formula, symmetry, system, method, remark, result
cubic Fe₂NiSn intermetallic, "F-43m, No. 216", -, GGA-PBEsol, -, DOS within ~0.2 eV of EF 0.823 states/eV per atom; ⟨vF⟩ 3.218 10⁵ m/s; spin polarization near EF -48.32 %; Voigt–Reuss–Hill shear modulus 49.67 GPa; Young's modulus E in the Hill approximation 135.8 GPa; elastic constant C11 190.6 GPa
orthorhombic zirconium titanium ruthenium nitride ZrTiRu₂N₄, "Pmmm, No. 47", -, r²SCAN, -, DOS within ~0.2 eV of EF 0.521 states/eV per atom; spin polarization near EF -46.74 %; highest spin magnetic moment among all atomic sites 0.398 Bohr magnetons
trigonal strontium magnesium cobalt silicide SrMgCo₂Si₂, "P-3m1, No. 164", -, LDA, -, DOS within ~0.2 eV of EF 0.666 states/eV per atom; highest spin magnetic moment among all atomic sites 0.000 Bohr magnetons
rhombohedral BaCuInSn intermetallic, "R3m, No. 160", -, SCAN, -, DOS within ~0.2 eV of EF 0.426 states/eV per atom; ⟨vF⟩ 4.372 10⁵ m/s
hexagonal Zr₄O₂SbS, "P-6m2, No. 187", -, GGA-PBEsol, "doubtful: the average over energy may be far from the value at the Fermi level itself, and can even change the other way", DOS within ~0.2 eV of EF 0.481 states/eV per atom
trigonal In₂Au₂Sn intermetallic, "P-3m1, No. 164", -, HSE, doubtful, DOS within ~0.2 eV of EF 0.331 states/eV per atom
tetragonal aluminum ruthenium arsenide AlRuAs, "P4/nmm, No. 129", -, LDA, -, DOS within ~0.2 eV of EF 0.288 states/eV per atom
orthorhombic V₂Al intermetallic, "Cmcm, No. 63", +3% biaxial strain in the (010) plane, HISS, -, DOS within ~0.2 eV of EF 0.559 states/eV per atom; ΔE vs. the undeformed cell 15.85 meV per atom; direction-averaged in-plane stress σip (positive for tension) 5.651 GPa
hexagonal TiMoAl intermetallic, "P6₃/mmc, No. 194", -, r²SCAN, -, "DOS within ~0.2 eV of EF 0.521 states/eV per atom; isotropically averaged Drude plasma energy 4.181 eV; in-plane Drude plasma frequency 4.483 eV; Drude plasma energy ħω_p along the c axis 3.501 eV; direction-averaged ρλ 13.34 10⁻¹⁶ Ω m²; bulk resistivity × MFP, basal plane 12.00 10⁻¹⁶ Ω m²"
Cu2InCoSe4, I-42m, -, HSE, -, DOS within ~0.2 eV of EF 0.262 states/eV per atom; spin polarization near EF 95.90 %; highest spin magnetic moment among all atomic sites 2.526 Bohr magnetons
tetragonal Mo₅Ru₃ intermetallic, "P4/mmm, No. 123", -, HSEsol, -, DOS within ~0.2 eV of EF 0.863 states/eV per atom
orthorhombic LaAgInGa₂ intermetallic, "Imm2, No. 44", -, BLYP, -, DOS within ~0.2 eV of EF 0.427 states/eV per atom
orthorhombic ordered Ti₀.₇₅Hf₀.₂₅, "Amm2, No. 38", -, GGA-PBEsol, doubtful: it relaxed to a cell whose proportions differ from the given one's by over 8%, DOS within ~0.2 eV of EF 1.078 states/eV per atom; ⟨vF⟩ 2.519 10⁵ m/s; isotropically averaged Drude plasma energy 3.564 eV; in-plane Drude plasma frequency 3.767 eV; Drude plasma energy ħω_p along the c axis 3.118 eV; direction-averaged ρλ 13.35 10⁻¹⁶ Ω m²
orthorhombic CaZnAuAl intermetallic, "Cmc2₁, No. 36", -, rev-vdW-DF2, -, DOS within ~0.2 eV of EF 0.409 states/eV per atom
Ni2AuAg, Fm-3m, on the lattice of Ni2AuSn, HSE, -, DOS within ~0.2 eV of EF 0.787 states/eV per atom; spin polarization near EF -69.69 %; highest spin magnetic moment among all atomic sites 0.883 Bohr magnetons
cubic tungsten silicide WSi, "P2₁3, No. 198", -, GGA-PBEsol, -, DOS within ~0.2 eV of EF 0.578 states/eV per atom
monoclinic CaZnAl intermetallic, "C2/m, No. 12", -, r2SCAN+SOC, -, DOS within ~0.2 eV of EF 0.429 states/eV per atom
Nb3Ni, Pm-3n, -, GGA-PBEsol, -, DOS within ~0.2 eV of EF 1.141 states/eV per atom; Voigt–Reuss–Hill shear modulus 84.69 GPa; Young's modulus E in the Hill approximation 222.3 GPa; elastic constant C11 373.5 GPa; elastic constant C12 109.5 GPa; elastic constant C44 62.45 GPa
Nb3Mo3PtAl, Pmm2, -, LDA, -, DOS within ~0.2 eV of EF 1.101 states/eV per atom
tetragonal PtCdAgZn intermetallic, "P4mm, No. 99", -, HSE, doubtful: it relaxed to a cell whose proportions differ from the given one's by over 8%, DOS within ~0.2 eV of EF 0.259 states/eV per atom; ⟨vF⟩ 10.55 10⁵ m/s
cubic CaLiYIn intermetallic, "F-43m, No. 216", -, HSE12s+SOC, -, DOS within ~0.2 eV of EF 0.520 states/eV per atom; ⟨vF⟩ 4.438 10⁵ m/s; Voigt–Reuss–Hill shear modulus 29.32 GPa; Young's modulus E in the Hill approximation 70.40 GPa; elastic constant C11 64.36 GPa; elastic constant C12 26.60 GPa
Ti3Pt2Si, P4/mmm, -, HSEsol, -, DOS within ~0.2 eV of EF 0.574 states/eV per atom; Voigt–Reuss–Hill shear modulus 84.14 GPa; Young's modulus E in the Hill approximation 222.2 GPa; elastic constant C11 330.1 GPa; elastic constant C12 139.1 GPa; elastic constant C13 140.3 GPa
cubic Ni₄N, -, -1.2% biaxial strain in the (001) plane, WC, -, DOS within ~0.2 eV of EF 1.634 states/eV per atom; spin polarization near EF -41.20 %; highest spin magnetic moment among all atomic sites 0.630 Bohr magnetons; ΔE vs. the undeformed cell 4.484 meV per atom; direction-averaged in-plane stress σip (positive for tension) -5.829 GPa
WPtCu, I4mm, -, r²SCAN, -, "DOS within ~0.2 eV of EF 0.437 states/eV per atom; ⟨vF⟩ 5.084 10⁵ m/s; isotropically averaged Drude plasma energy 5.238 eV; in-plane Drude plasma frequency 5.721 eV; direction-averaged ρλ 11.40 10⁻¹⁶ Ω m²; bulk resistivity × MFP, basal plane 9.691 10⁻¹⁶ Ω m²"
orthorhombic ZrPdAl₂ intermetallic, "Cmcm, No. 63", -, MGGAC, -, DOS within ~0.2 eV of EF 0.373 states/eV per atom
hexagonal vanadium nickel gallium carbide V₄NiGaC₂, "P-6m2, No. 187", -, vdW-DF-cx, -, DOS within ~0.2 eV of EF 0.623 states/eV per atom
NbInPb, Cmcm, on the lattice of NbInSn, GGA-PBEsol, -, DOS within ~0.2 eV of EF 0.408 states/eV per atom
tetragonal LuRuSn intermetallic, "P4/nmm, No. 129", -, rev-vdW-DF2, -, DOS within ~0.2 eV of EF 0.680 states/eV per atom
cubic ZnPd₂In intermetallic, "Fm-3m, No. 225", -, r2SCAN-L, -, DOS within ~0.2 eV of EF 0.370 states/eV per atom; ⟨vF⟩ 9.734 10⁵ m/s
tetragonal ScTiRh intermetallic, "P4/nmm, No. 129", on the lattice of ScTiCu, PBEsol+SOC, -, DOS within ~0.2 eV of EF 1.111 states/eV per atom
cubic V₃W₅ intermetallic, "Im-3m, No. 229", "+1.5% biaxial strain in the (110) plane, other dimensions held", r²SCAN, -, DOS within ~0.2 eV of EF 0.592 states/eV per atom; ΔE vs. the undeformed cell 12.65 meV per atom; direction-averaged in-plane stress σip (positive for tension) 8.670 GPa
monoclinic tungsten titanium carbide W₂TiC₃, "Cm, No. 8", -, optB86b-vdW, -, DOS within ~0.2 eV of EF 0.569 states/eV per atom